DFT results

| compound | symmetry | theory | result |
|---|---|---|---|
| HoNa2S4Tb | P2/m, #10 | r²SCAN shifted to the HSE06 gap | refractive index at long wavelengths 2.22; electronic permittivity 4.93; refractive index at 589 nm 2.33; birefringence at long wavelengths 0.116; birefringence at 589 nm 0.144; Abbe number 15 |
| CoCr8 | I4/mmm, #139 | r2SCAN | nearest neighbours (Cr–Co) 2.52 Å; nearest neighbours (Cr–Cr) 2.53 Å |
| Mg2CoNb2O8 | C2/c | r²SCAN+U | elastic constant (C46) -0.7 GPa |
| YRuRhB2 | I-4m2 | r2SCAN | shear modulus 83.0 GPa; Young's modulus 205 GPa; Poisson ratio 0.23; density 7.37 g/cm³; hydrostatic bulk modulus 120 GPa; universal anisotropy index 1.6 |